When Bi2 Ga1 Sb3 Te9 (space group Cm) is calculated with rVV10, the density of states within about 0.4 eV of the Fermi level is 0.287 states/eV per atom.
When a neutral vacant Y site (site 2 of 2) in Al5 La1 Y4 (space group P4/mmm) (supercell size: 40 atoms) is calculated with HISS, the density of states within about 0.4 eV of the Fermi level is 0.394 states/eV per atom.
When a (0001)-oriented CmCl<sub>3</sub> surface (space group P6<sub>3</sub>/m) (d<sub>slab</sub> = 4.1 Å) is calculated with DFT (PBEsol), the largest spin moment on one atom is 6.596 μB.
We ran DFT (PBEsol) on the (110) surface of Ti4RhPd (space group P4/mmm) (8.6 Å film) and found that its surface energy is 2.25 J/m2.
We ran SevenNet-0 (machine-learned potential) on a neutral Se-on-S antisite defect (site 1 of 2) in Cd2 S3 Se1 Zn2 (space group Amm2) (32-atom cell, μ<sub>i</sub> = μ<sub>i</sub>(pure element)) and found that its formation energy is 0.12 eV.
We ran hybrid DFT (HSE06) on a (110)-oriented Mg3 Ni4 Sc1 surface (space group P4/mmm) (d<sub>slab</sub> = 8.7 Å) and found that its work function is 3.84 eV.
When Mg1 Ru2 Sn2 (space group P4/mbm) is calculated with DFT (r2SCAN), the lattice constant a is 7.452 Å, the lattice constant c is 3.209 Å, the density is 8.645 g/cm³, the mean distance to the nearest neighbour is 2.710 Å and the shortest distance between two atoms is 2.671 Å.
We ran HSE12 on a slab cut parallel to the (11-20) plane of Rb2 S4 Sc1 Y1 (thickness ≈ 8 Å, K substituted for the outermost Rb) and found that its computed smallest direct gap is 3.652 eV.